According to r2SCAN+rVV10, (1-ethyl-1,4-cyclohexadiene)(ethylbenzene)ruthenium adsorbed on a full inhibitor layer of butanethiol (bound by BuSH → C4H9S* + ½ H2; 5.6 per nm²) on TiN(100) (clean surface) (slab cell with a surface area of 1.78 nm²) (remark: the reference layer relaxed to a lower form) has a shortest H···H distance between the molecule and an inhibitor of 2.25 Å, a z-position of the precursor Ru relative to the top heavy atom of the undisturbed layer of 4.5 Å and a total Bader charge of the adsorbed molecule of 0.01 e.
According to r2SCAN+rVV10, bis(ethylcyclopentadienyl)ruthenium adsorbed on a full inhibitor layer of butylamine (bound by BuNH2 → C4H10N* + ½ H2; 2.5 per nm²) on clean (0001) surface of ruthenium (slab cell with a surface area of 1.57 nm²) has a shortest H···H distance between the molecule and an inhibitor of 2.05 Å, a z-position of the precursor Ru relative to the top heavy atom of the undisturbed layer of 2.1 Å and a total Bader charge of the adsorbed molecule of -0.02 e.
At the r2SCAN+rVV10 level, bis(cyclopentadienyl)dihydridomolybdenum adsorbed on a full inhibitor layer of bis(dimethylamino)dimethylsilane (bound by SiMe2(NMe2)2 → SiC4H12N* + C2H6N*; 1.3 per nm²) on clean (110) surface of tungsten (slab cell with a surface area of 1.48 nm²) shows a shortest H···H distance between the molecule and an inhibitor of 2.14 Å, a z-position of the precursor Mo relative to the top heavy atom of the undisturbed layer of 2.9 Å and a total Bader charge of the adsorbed molecule of -0.01 e.
According to r2SCAN+rVV10, bis(diethylamino)silane adsorbed on a full inhibitor layer of aniline (bound by aniline → C6H6N* + ½ H2; 2.6 per nm²) on clean (110) surface of molybdenum (slab cell with a surface area of 1.54 nm²) has a shortest H···H distance between the molecule and an inhibitor of 2.25 Å, a z-position of the precursor Si relative to the top heavy atom of the undisturbed layer of 3.4 Å and a total Bader charge of the adsorbed molecule of -0.01 e.